Computed values

Calculations on the (010) surface of orthorhombic PtSi (space group Pnma) (10.8 Å film) with GGA-PBEsol yield a mean nearest-neighbour (NN) spacing of 2.382 Å, a height difference between the highest and lowest nuclei in the film of 8.987 Å and a minimum distance between any two atoms of 2.331 Å.